First-principles data

compound & space group & functional & ω_max [cm-1] & average phonon frequency [cm-1] & Debye temperature from the mean phonon frequency [K] & largest phonon band gap [cm-1] & vibrational energy at 0 K [meV/atom] & specific heat at constant volume at 298 K [J g⁻¹ K⁻¹] \\
\hline
LaRhP & I4_1md & r²SCAN & 325 & 158 & 302 & 86 & 29.3 & 0.258 \\